First-principles data

According to PBEsol, cobalt(II) telluride (P63/mmc) has a volume of 16.7 A^3/atom. At the r²SCAN level, Fe8Hf3Ta (P3m1) shows a volume of 14.3 A^3/atom. According to r²SCAN, YPd2B2C (I4/mmm) has a volume of 12.7 A^3/atom. At the r²SCAN level, IrLa2Si (Amm2) shows a volume of 25.3 A^3/atom. At the r²SCAN level, GaMnSc (P4122) shows a volume of 17.0 A^3/atom. At the r2SCAN+rVV10 level, AgC4N3 (C2/c) shows a volume of 14.0 A^3/atom. According to r2SCAN+U, MnNaO4Sb (Imma) has a volume of 12.6 A^3/atom. At the r2SCAN+U level, Ag3Fe2O5 (C2/m) shows a volume of 13.0 A^3/atom.